Computed values

r2SCAN+U predicts that CuFeHf2O6 [R3] (remark: the magnetic order is undecided) has a maximum local magnetic moment of 3.90 Bohr magnetons, a magnetization of 0.50 T and a FM stabilisation energy against the most favourable competing order of 0.0 meV per magnetic atom.